| formula | space group | method | average QTAIM atomic volume of Zr [Å^3] | average QTAIM atomic volume of Mn [Å^3] | average QTAIM atomic volume of Ir [Å^3] |
|---|---|---|---|---|---|
| Zr₃MnIr₂ | #123 | DFT-r2SCAN | 14.1 | 19.4 | 23.5 |